First-principles data

[SCAN+rVV10] AlCu4Zr (F-43m, cubic), Si_Al defect, 1 in 4 (remark: doubtful: it includes the strain energy of another functional's geometry): substitutional energy = 1.24 eV
[DFT-LDA] W2Se3Te (P3m1, trigonal), v_W (q = 0) defect (site 3 of 4), 36-atom cell, from the pure elements (remark: doubtful: it includes the strain energy of another functional's geometry): energy of formation = 3.31 eV
[r2SCAN meta-GGA] Pd6Rh2Mn (C2/m, monoclinic) (remark: not the ground state): V/N = 14.6 Å^3/atom
[r²SCAN+D3(BJ)-ATM] NbZr2Se6, I_Se defect (next to 1 Nb and 2 Zr) in a sheet, 1 in 18 (remark: doubtful: the cells may differ in a second way, such as a distortion that only some of them made, so their differences needn't come from the stated change): mean density of states in a window of roughly ±0.4 eV centred on EF = 0.428 states/eV per atom